DFT results

We ran DFT (PBE) on a neutral C vacancy (next to 4 Ta and 2 V) in VTaC2 [P4/mmm] (32-atom cell, from the pure elements) and found that its ΔEf is 0.51 eV.